Computed values

| compound | system | theory | remark | result |
|---|---|---|---|---|
| inward diffusion of O at the Si-terminated C49-TiSi2(021) surface | axes a < c < b, 1.2 O atoms/nm², from its most stable site up to 2.37 Å deep to that 2.37 to 4.73 Å deep | rev-vdW-DF2 | not checked against measurements; the real surface would probably be partly covered by its own adatoms; metastable, as a structure with a displaced host atom lies lower | overall barrier (without zero-point energy) 1.06 eV; zero-point correction to the barrier -0.01 eV; rate prefactor (300 °C) 6.1e+12 s⁻¹ |
| H out-diffusion at the Ru(10-11) surface | 1.5 H nm⁻², initial state: lowest-energy site 2.15–4.3 Å deep, final state: lowest-energy site ≤ 2.15 Å deep | BEEF-vdW on rescaled rev-vdW-DF2 geometries | the same calculation in rev-vdW-DF2 missed its lab check | overall barrier (without zero-point energy) 0.49 eV |
| N diffusion away from the bulk at the Sc-terminated ScSi(010) surface | axes c < a < b, the most weakly bound atom of an adsorbed layer of 10.3 N atoms/nm² (6 per cell), with the others left on the surface, from its most stable site up to 2.15 Å deep to that on the surface | r2SCAN+rVV10 on rescaled rev-vdW-DF2 geometries | not checked against measurements | overall barrier (without zero-point energy) 1.54 eV |
| outward migration of fluorine at the Ir(211) stepped surface | most weakly bound atom of a 9.6 atoms/nm² F adlayer (7 per cell), the rest remaining adsorbed, from its most stable site at a depth of 2.15–4.3 Å to its most stable subsurface site within 2.15 Å of the surface | BEEF-vdW on rescaled rev-vdW-DF2 geometries | not checked against measurements; the saddle leads to a state with a displaced host atom | overall barrier (without zero-point energy) 0.05 eV |